Formula & Symmetry & Case & Method & Cutoff frequency for 50% of the phonon heat transport [cm^-1] & Cutoff frequency for 90% of the phonon heat transport [cm^-1] \\
\hline
ZnBaPF & P4/nmm & at 300 kelvin & r²SCAN & 52 & 117 \\